DFT results

[r2SCAN+rVV10] SnGaS3 in P21, No. 4: maximum ρλ over the transport axes = 448 ×10⁻¹⁶ Ω m²
[r²SCAN] Cu3MgSr2As4 in P-4m2, No. 115: maximum ρλ over the transport axes = 654 ×10⁻¹⁶ Ω m²
[r²SCAN] Sn4Cu4Ho3 in C2/m, No. 12: maximum ρλ over the transport axes = 49.1 ×10⁻¹⁶ Ω m²
[r²SCAN] Zn2AuLaGe in Imm2, No. 44: maximum ρλ over the transport axes = 17.0 ×10⁻¹⁶ Ω m²
[r²SCAN] Pd2Rh3Ti4 in C2/m, No. 12: maximum ρλ over the transport axes = 30.5 ×10⁻¹⁶ Ω m²
[r²SCAN] TiCrMg2N4 in P2/m, No. 10: maximum ρλ over the transport axes = 229 ×10⁻¹⁶ Ω m², degree of spin polarization of the current = 100 %
[r²SCAN] Ag5Zn2Al4 in C2/m: maximum ρλ over the transport axes = 16.8 ×10⁻¹⁶ Ω m²
[r²SCAN] CuRh2Y3 in P-3m1, No. 164: maximum ρλ over the transport axes = 16.2 ×10⁻¹⁶ Ω m²